First-principles data

We ran PBEsol on Mn₃WO₆ (space group R3̄, #148) (ε_[112̄0] = -0.5%, uniaxial) (remark: not the ground state) and found that its magnetic moment is 1.50 μB per atom.